Simulation summary

ScPtCuIn (F-43m) / HSE12 (remark: without LO-TO splitting) / highest optical phonon frequency at Γ 231 cm-1